First-principles data

Ni₆ZrSi₆ (P6/mmm, No. 191) by PBEsol => mean atomic volume 12.0 A^3/atom
Ga7N3As4 (R3), S substituting for N, 1 in 6 by r2SCAN => substitutional energy 0.03 eV
NbGeTe₄, neutral vacant germanium site in a sheet, 36-atom supercell by PBEsol => distance between the outermost atomic planes 7.404 angstrom, average outward movement of the atoms coordinating the defect site -0.025 angstrom, largest displacement magnitude among host-lattice atoms 0.256 angstrom
Al₂Zn₂Mg (I4/mmm, No. 139), (100) facet, 11.6 Å thick layer by PBEsol => electron work function 4.34 eV